Al11S16 in P-4m2, tetragonal by r²SCAN -> reflectivity at 450 nm 19 %, reflectivity at 550 nm 16 %, reflectivity at 633 nm 14 %, reflectivity at 650 nm 13 %
Zr3SbN in Cmcm, orthorhombic by r²SCAN -> reflectivity at 450 nm 44 %, reflectivity at 550 nm 52 %, reflectivity at 633 nm 56 %, reflectivity at 650 nm 57 %
ThRuAl in Pnma, orthorhombic by r²SCAN -> reflectivity at 450 nm 57 %, reflectivity at 550 nm 56 %, reflectivity at 633 nm 58 %, reflectivity at 650 nm 59 %
ScAs in P63/mmc by r²SCAN -> reflectivity at 450 nm 40 %, reflectivity at 550 nm 40 %, reflectivity at 633 nm 39 %, reflectivity at 650 nm 39 %
Ba2Sc2Ge2O in I4/mmm, tetragonal by r2SCAN+rVV10 -> reflectivity at 450 nm 36 %, reflectivity at 550 nm 40 %, reflectivity at 633 nm 38 %, reflectivity at 650 nm 40 %
SrCaGa2Si2 in P63/mmc by r²SCAN -> reflectivity at 450 nm 43 %, reflectivity at 550 nm 44 %, reflectivity at 633 nm 41 %, reflectivity at 650 nm 40 %
ScRu2RhC in P4/mmm by r²SCAN -> reflectivity at 450 nm 52 %, reflectivity at 550 nm 52 %, reflectivity at 633 nm 48 %, reflectivity at 650 nm 48 %
Ti4TaC5 in I4/m by r²SCAN -> reflectivity at 450 nm 45 %, reflectivity at 550 nm 45 %, reflectivity at 633 nm 45 %, reflectivity at 650 nm 44 %
LaPt2Ga5 in Immm by r²SCAN -> reflectivity at 450 nm 58 %, reflectivity at 550 nm 57 %, reflectivity at 633 nm 58 %, reflectivity at 650 nm 59 %
Sr2LaAu3 in Cmmm by r²SCAN -> reflectivity at 450 nm 17 %, reflectivity at 550 nm 60 %, reflectivity at 633 nm 65 %, reflectivity at 650 nm 63 %
Mg4Ag5In in P4/mmm, tetragonal by r²SCAN -> reflectivity at 450 nm 78 %, reflectivity at 550 nm 76 %, reflectivity at 633 nm 73 %, reflectivity at 650 nm 72 %
Mg2Rh2Ge3 in C2/m, monoclinic by r²SCAN -> reflectivity at 450 nm 45 %, reflectivity at 550 nm 48 %, reflectivity at 633 nm 48 %, reflectivity at 650 nm 48 %
Sc3Sn5 in Fddd, orthorhombic by r²SCAN -> reflectivity at 450 nm 53 %, reflectivity at 550 nm 56 %, reflectivity at 633 nm 57 %, reflectivity at 650 nm 57 %
La4GeTe3 in Cmmm, orthorhombic by r2SCAN+rVV10 -> reflectivity at 450 nm 26 %, reflectivity at 550 nm 27 %, reflectivity at 633 nm 28 %, reflectivity at 650 nm 28 %
Y2RuPt3Al4 in P-4m2, tetragonal by r²SCAN -> reflectivity at 450 nm 56 %, reflectivity at 550 nm 56 %, reflectivity at 633 nm 56 %, reflectivity at 650 nm 56 %
W2Ru3Os3 in Pm, monoclinic by r²SCAN -> reflectivity at 450 nm 58 %, reflectivity at 550 nm 57 %, reflectivity at 633 nm 54 %, reflectivity at 650 nm 54 %